tetragonal RhNiP (P4/nmm), Cu$_{\mathrm{Ni}}$, substituted fraction x = 1/8 by GGA-PBEsol (remark: doubtful) → substitutional energy 1.15 eV
monoclinic La$_4$GaSb (100) (C2/c), 12.3 Å thick by HSE06 (remark: doubtful: it includes the strain energy of another functional's geometry) → surface energy γ 1.02 J m-2
Sc3Pd12Sb (P4/mmm), neutral C interstitial, 32-atom cell, from the pure elements by GGA-PBEsol → defect formation energy 1.51 eV
monoclinic Ba$_3$Si$_2$As$_4$ (C2/c) by r2SCAN+D4 (remark: doubtful: it includes the strain energy of another functional's geometry) → enthalpy of formation -0.99 eV/atom
NbVMo6 (P4/mmm), Ti substituting for Nb, 1 in 4 by LDA → density of electronic states g(E) within roughly 0.4 eV on either side of the Fermi level 0.584 states/eV per atom
monoclinic Ca$_4$Zn$_2$N$_2$BiSb (Pm) by HSE06 → enthalpy of formation -0.76 eV/atom
tetragonal BaGa$_4$ (100) (I4/mmm), 13.6 Å thick by r²SCAN → work function Φ 3.53 eV
tetragonal Sc$_5$Ru$_4$In (101) (P4/mmm), 9.4 Å thick by r2SCAN+rVV10 (remark: doubtful) → density of electronic states g(E) within roughly 0.2 eV on either side of the Fermi level 0.794 states/eV per atom